Calculated properties

Q: What does r²SCAN give for a Si vacancy near the interface of Si3N4 on Si(001) (2.5 Å into the Si from interface 1, at a site bonded to 4 Si) (remark: one site in one model; includes a wider rearrangement of the stack; the carrier is trapped on other atoms nearby; its rebonding leaves an atom further out short of a bond; not converged with the cell's size; the same calculation in HSE06 missed its lab check)?
A: The transition level above valence band of Si (+1/0) is 0.17 eV, the transition level above valence band of Si (0/-1) is 0.36 eV and the transition level above valence band of Si (-1/-2) is 0.76 eV.

Q: What does optB88-vdW//rev-vdW-DF2 give for SiH3SiH2* on Si-terminated C54-TiSi2(111) with 1.7 preadsorbed C6H6* per nm² (cell cross-section 1.82 nm^2) (remark: the same calculation in rev-vdW-DF2 missed its lab check on clean surfaces; the clean surface's cell may differ in width)?
A: The change in adsorption energy from the clean surface (positive if weaker) is -0.12 eV.

Task: estimate the transition-state theory on rev-vdW-DF2//r2SCAN+rVV10 result for the reaction Ge-O-H* + InMe3 → Ge-O-InMe2* + CH4 (next cycle's ligand exchange; following O-H* + GeCl4 → O-GeCl3* + HCl and then O-GeCl3* + H2O → O-GeCl2(OH)* + HCl and then O-GeCl2(OH)* + H2O → O-GeCl(OH)2* + HCl and then O-GeCl(OH)2* + H2O → O-Ge(OH)3* + HCl; the grafted Ge is bonded to one O of the surface) on α-cristobalite SiO2(101) surface with 4.9 single silanol groups/nm² (slab area 1.63 nm² per cell) (remark: r2SCAN+rVV10 missed its lab check on barriers).
Answer: log10 of the rate of crossing the barrier in s⁻¹ (from the gas at 1 Torr, per free site, 100 °C) 2.8, log10 of the rate of crossing the barrier in s⁻¹ (from the gas at 1 Torr, per free site, 200 °C) 2.3, log10 of the rate of crossing the barrier in s⁻¹ (from the gas at 1 Torr, per free site, 300 °C) 2.0, log10 of the rate of crossing the barrier in s⁻¹ (from the gas at 1 Torr, per free site, 400 °C) 1.8, log10 of the rate constant of crossing the barrier in s⁻¹ (from the adsorbed state, 100 °C) 5.9 and log10 of the rate constant of crossing the barrier in s⁻¹ (from the adsorbed state, 200 °C) 7.3

Task: estimate the HSE06 on r2SCAN geometries result for ZnTe (F-43m) with N on 6.25% of the Te sites (1.1×10²¹ cm⁻³) (periodic array of neutral dopants, at the undoped r2SCAN+rVV10 lattice, no spin-orbit coupling) (remark: not checked against measurements).
Answer: energy of the conduction valley at L relative to the band edge (undoped host) 0.398 eV and change on doping in the energy of the conduction valley at L relative to the band edge 0.511 eV

Q: What does r2SCAN on HSE06 geometries give for La on Zr's site next to Ta on Zr's site in monoclinic ZrO2 [P21/c] (charge -1, spin 1/2, about C1 symmetry, nucleus: Zr with 7 O at 2.02 to 2.29 Å, 3.96 Å from the atom with the most spin) (remark: hardly checked against measurements for such a metal; the isotropic part is numerically unsure by about 3 MHz; the isotropic part lacks core polarization; in a test radical the isotropic part was over 25% off the all-electron value)?
A: The isotropic ⁹¹Zr hyperfine coupling a is 5.52 MHz.

Q: What does r2SCAN+rVV10 on r2SCAN geometries give for one impact of a neutral 50 eV Ar atom on hydroxylated monoclinic HfO2(-111) with 2.3 terminal OH and 2.3 bridging OH per nm² (incident along the normal, aimed at a point 0.1 Å from the highest Hf atom, on a line that passes 1.78 Å from O 0.7 Å below the top and 0.10 Å from Hf 1.7 Å below the top, slab at 0 K, at the moment of the greatest force on the projectile) (remark: not checked against measurements; the pseudopotentials make the closest collision's repulsion too high; one trajectory, not a mean)?
A: The potential energy (relative to the slab at rest and the projectile far away) is 40.51 eV.

Task: estimate the r2SCAN+rVV10 result for the reaction La-O + H2 → La-H + H-O of one molecule with one La-O bond in non-crystalline LaAlO3 (representative La–O bond of 2.68 Å, attacked La 6-coordinated by O, leaving O bonded to 1 Al and 3 La at 92°, 100° and 141° to the bond, transition state) (remark: a learned potential made the glass; other bonds change too; the attacked bond doesn't fully break).
Answer: imaginary wavenumber with the rest of the glass held still 418 cm-1, distance from the attacked La to the leaving O 2.88 Å, distance from the attacked La to the molecule's attacking H 2.34 Å, distance from the molecule's attacking H to the transferred H 1.54 Å and distance from the leaving O to the transferred H 1.00 Å

Task: estimate the CCSD(T)//ωB97X-D3(BJ) result for the gas-phase dissociation ScH(NMe2)2 → Sc(NMe2)2 + H (remark: not checked against measurements).
Answer: bond dissociation energy at 0 K 3.21 eV

Q: What does rev-vdW-DF2 give for the band of the antisymmetric Al-N stretch of NH bonded to three Al (9 modes per cell) on (NH2 + H)/AlN(10-10) at full coverage (one NH2 atop each surface Al, one H atop each surface N) (supercell cross-section 0.9 nm²)?
A: The harmonic wavenumber (intensity-weighted mean) is 645 cm-1.

Task: estimate the rev-vdW-DF2 result for the reaction Rh(acac)(cod)* → Rh(cyclo[CH2CH2CHCHCH2CHCHCH])(acac)* + H* on Rh(111) precovered with 4.5 C2H5 per nm² (1.57 nm² cell, acac: acetylacetonate, cod: 1,5-cyclooctadiene) (remark: this method missed its lab check on clean surfaces' barriers).
Answer: activation barrier from the adsorbed reactant 0.85 eV

Task: estimate the r2SCAN+rVV10 result for a single Pd adatom on bare NiSi(010), in the setting Pnma, whose b is the shortest axis (remark: probably depends on the cell's size; the thin slab distorts; the surface is metastable, as it has a lower form).
Answer: distance to the nearest Si atom (at the easiest hop's saddle) 2.25 Å, height above the clean surface's outermost atom (at the easiest hop's saddle) 1.52 Å, Bader charge (at the easiest hop's saddle) -0.72 e and magnitude of its Hirshfeld spin moment (at the easiest hop's saddle) 0.00 μB

Q: What does binary-encounter-Bethe (BEB) theory on Hartree-Fock orbitals with an ωB97M-V threshold give for gaseous SeH(OSiMe3) (name: hydrido(trimethylsiloxo)selenium) (remark: this method missed its lab check)?
A: The peak total electron-impact ionization cross section is 17.1 Å².

Q: What does r²SCAN give for one Ni interstitial in porous carbon-doped oxide (SiCOH) with a methyl-to-Si ratio of 2/3 (q = -1, ensemble mean over amorphous models, lowest-energy site in each) (remark: the glass is a bond-switching model)?
A: The Bader charge of Ni is 0.20 e and the net spin moment is 1 μB.

Q: What does TASK on r2SCAN geometries give for germanium (space group Fd-3m) substitutionally doped with manganese to 6.8×10²⁰ atoms/cm³ (1.56 atomic percent) (neutral dopants on a regular lattice, r2SCAN cell of the dopant-free crystal, SOC off, L valley used for the CBM) (remark: not checked against measurements; its carriers are neither clearly free nor bound)?
A: The magnetic moment per dopant is 3.26 μB, the magnetic moment on Mn is 4.02 μB and the magnetic moment on Mn's neighbors is -0.47 μB.

Task: estimate the optB88-vdW//rev-vdW-DF2 result for the surface reaction CH3CH(CH3)OH* → CH3CH(CH3)O* + H* over Ir(111) at a Me-amd coverage of 2.5 per nm² (1.61 nm² cell, Me-amd: N,N'-dimethylacetamidinate) (remark: the same calculation in rev-vdW-DF2 missed its lab check on clean surfaces' barriers).
Answer: activation barrier from the adsorbed reactant 0.75 eV

Q: What does r2SCAN+rVV10 give for the reaction N-H* + SiH3(NiPr2) → N-SiH3* + HNiPr2 (first ligand exchange) on amorphous Si3N4 with 4.3 NH2 and 4.3 NH per nm² (slab area 1.16 nm² per cell) (remark: one patch of a glass that a learned potential made)?
A: The highest occupied level of the slab (before the step, relative to vacuum) is -4.52 eV and the lowest unoccupied level of the slab (before the step, relative to vacuum) is -0.78 eV.

Task: estimate the r2SCAN + T-matrix and Boltzmann transport result for substitutional Er in diamond (carbon) (charge state +1, free-carrier scattering neglected) (remark: this method missed its lab check on dopants that give free carriers; may not be converged in the phonon mesh; rough, as its electronic state depends on the k-points; its structure depends on the supercell's size).
Answer: threshold defect concentration (lowering the lattice thermal conductivity at 300 K by 10%) 7.7e+17 cm⁻³ and threshold defect concentration (lowering the lattice thermal conductivity at 300 K by 50%) 1e+19 cm⁻³

Task: estimate the HSE06 on r2SCAN geometries result for a Ga atom (bonded to 4 O; 3.71 Å from the defect) at interstitial H (charge -1; as a hydroxyl; nearest metals Ga at 2.4 Å, Zn at 2.6 Å, In at 2.8 Å, Ga at 3.0 Å and Ga at 3.1 Å) in amorphous indium gallium zinc oxide with an atomic ratio of In:Ga:Zn = 2:3:1 (remark: such values missed their lab check; a learned potential made the glass; metals trap two of the electrons, and in HSE06 such forms are almost never as stable as charge +1; includes a lasting rearrangement of the glass).
Answer: quadrupole coupling C_Q of ⁷¹Ga 13.9 MHz

Q: What does RPBE//rev-vdW-DF2 give for the reaction HCOOH* → HCOO* + H* on Ru(0001) precovered with 2.5 acac per nm² (1.59 nm² cell, acac: acetylacetonate) (remark: the top lies below the separated reactants or products)?
A: The reverse activation barrier from the separately adsorbed products is 1.40 eV.

Q: What does HSE06 give for an O self-interstitial neighboring substitutional Ge on the La site (O_i–Ge_La) in hexagonal lanthanum oxide [P-3m1] (most favourable atomic arrangement for each defect charge) (remark: the pair may not be bound; not checked against measurements)?
A: The transition level above valence band (+1/-1) is 1.69 eV, the pressure coefficient of the transition level's height above the valence band (+1/-1) is 25 meV/GPa and the pressure coefficient of the transition level's depth below the conduction band (+1/-1) is -20 meV/GPa.

Q: What does LAK on r2SCAN geometries give for an O atom (bonded to 2 In, 1 Ga and 1 Zn; 3.10 Å from the defect) at an O vacancy with one H 3.8 Å away (charge -1; as H on metal; the missing O was bonded to 1 Ga and 2 Zn; the metals nearest to the vacant site are In at 1.6 Å, In at 1.8 Å, Zn at 1.9 Å, Zn at 3.5 Å and In at 3.6 Å) in amorphous indium gallium zinc oxide with an atomic ratio of In:Ga:Zn = 5:1:3 (remark: such values missed their lab check; a learned potential made the glass; it may ionize in a larger cell; metals trap two of the electrons, and in HSE06 such forms are almost never as stable as charge +1)?
A: The quadrupole coupling C_Q of ¹⁷O is 1.87 MHz.

Q: What does r²SCAN give for the Co_Cu-O_i pair in copper (Cu) [Fm-3m] (108-site supercell, pair separation 1.91 Å, 4 common host neighbors, O coordinated by 5 Cu)?
A: The shortest O-Cu distance is 1.97 Å.

Task: estimate the DD-PBE0 result for interstitial H in amorphous Ga-Zn oxide (Ga:Zn = 1:2) (Fermi level at the conduction band minimum, against ½H2) (remark: a learned potential made the glass; the activation energy is too high, to judge by measurements).
Answer: standard deviation over samples of the lowest formation energy plus long-range migration barrier (charge +1) 0.09 eV

Task: estimate the r2SCAN with half a core hole result for an O atom (neighbours Ga at 1.86 Å (which has 4 O), Ga at 1.88 Å (5 O), Ga at 2.20 Å (5 O)) in amorphous InGaO_x (In/Ga = 1/5) (pristine structure from quench run 8, 1 eV line broadening, absolute energy scale set by the measured peak of ZnO) (remark: such values missed their lab check; a learned potential made the glass).
Answer: onset of the O K-edge absorption (where the cross-section reaches 0.25 Mb) 532.69 eV, centroid of the O K-edge absorption (over 528 to 548 eV) 539.03 eV, peak energy of the O K-edge absorption (1st of 3 peaks) 535.1 eV, peak energy of the O K-edge absorption (2nd of 3 peaks) 539.2 eV and peak energy of the O K-edge absorption (3rd of 3 peaks) 544.5 eV